* WNb [P4/nmm, no. 129]: PBEsol+DMFT largest screened d-shell local moment in the paramagnetic phase 0.085 Bohr magnetons, maximum equal-time d-shell moment 1.720 Bohr magnetons, mass enhancement factor 1.050
* MgZn5Se2Te4 [P3m1], +2.4% biaxial strain in the (0001) plane, other dimensions held: HSE06 calculated bandgap 1.63 eV
* Fe$_5$Mn$_2$Ti [I4/mmm, no. 139]: r²SCAN (remark: doubtful: it relaxed to a cell whose proportions differ from the given one's by over 8%) cell volume per atom 13.1 Å³ per atom
* NiCo$_2$Ta [I$\bar{4}$m2, no. 119], under +1.5% shear between [100] and [001]: EAM (force field) strain energy per atom 0.853 meV/atom, shear stress σ$_s$ 1.494 GPa
* MoRbTeO$_6$ [P$\bar{3}$1c, no. 163]: r2SCAN-L DOS within ~0.4 eV of E$_F$ 0.186 states/eV per atom
* Cs2FeF6 [P-3m1], spins alternating (10-11) planes: HSE06 maximum atom-resolved spin moment 3.545 Bohr magnetons
* Ga$_2$V$_3$HfC$_2$ [P3m1, no. 156]: BLYP (remark: doubtful: it includes the strain energy of another functional's geometry) ΔH$_f$ -0.51 eV atom⁻¹
* InMoF$_6$ [Fm$\bar{3}$m, no. 225]: r²SCAN ΔH$_f$ -2.67 eV atom⁻¹